Computed values

With transition-state theory on HSE06-D3(BJ)//r²SCAN+rVV10, we obtain for the etch step H(g) → H (on the site's own C), with the surface's Si-C (the named bond) parted, which frees CH4 (the first reaction of H• near the C-Si back bond of (*Si)CH3; once the site has reacted with 2 H2) on 4H-SiC(000-1), with one H on each top C atom (0.98 nm² cell) (remark: this method missed its lab check on barriers; another bond may react more easily; on the hexagonally stacked one of this polytype's two terraces; semilocal DFT tends to lower or remove radicals' barriers) a decadic logarithm of the barrier-crossing frequency per vacant site in s⁻¹ from the gas at 1 Torr and 25 °C of -0.3, a decadic logarithm of the barrier-crossing frequency per vacant site in s⁻¹ from the gas at 1 Torr and 250 °C of 2.1 and a decadic logarithm of the barrier-crossing frequency per vacant site in s⁻¹ from the gas at 1 Torr and 600 °C of 3.5.
Calculations on the reaction O-Fe(C5H5)* + NH3 → O-Fe(NH2)* + CpH (co-reactant's ligand exchange; following O-H* + FeCp2 → O-Fe(C5H5)* + CpH; the grafted Fe is bonded to one O and one OH of the surface) on α-cristobalite SiO2(101) with 4.9 Q3 silanols (single Si-OH) per nm² (1.63 nm² supercell) with transition-state theory on ωB97M-V//r²SCAN+rVV10 (remark: r2SCAN+rVV10 missed its lab check on barriers; a lower path may exist) yield a log10 of the number of barrier crossings per second per free site from the gas at 1 Torr, 200 °C of -5.6, a log10 of the number of barrier crossings per second per free site from the gas at 1 Torr, 300 °C of -4.2, a log10 of the number of barrier crossings per second per free site from the gas at 1 Torr, 400 °C of -3.3, a log10[k(100 °C)/s⁻¹], starting from the adsorbed state of -9.3, a log10[k(200 °C)/s⁻¹], starting from the adsorbed state of -4.7 and a log10[k(300 °C)/s⁻¹], starting from the adsorbed state of -1.7.